MgCr2O(PO4)2 [Pnma] by r2SCAN+DMFT at 600 K with no U on the anions => photon energy at which an insulator's DMFT absorption coefficient reaches 5 μm⁻¹ 3.5 eV, DMFT-calculated solar absorptivity of the insulator at a film thickness of 200 nm 8 %, optical absorption coefficient α at λ = 633 nm (DMFT) 0.0 per μm, DMFT reflectance at 633 nm 10 %, paramagnetic band gap in the DMFT optical calculation 2.0 eV
triclinic V4Nb2O9 [P-1, No. 2] by r2SCAN+DMFT at 600 K with no U on the anions => photon energy at which an insulator's DMFT absorption coefficient reaches 5 μm⁻¹ 1.2 eV, solar-weighted absorptance of a 200 nm layer from dynamical mean-field theory 76 %, optical absorption coefficient α at λ = 633 nm (DMFT) 12.7 per μm, DMFT reflectance at 633 nm 23 %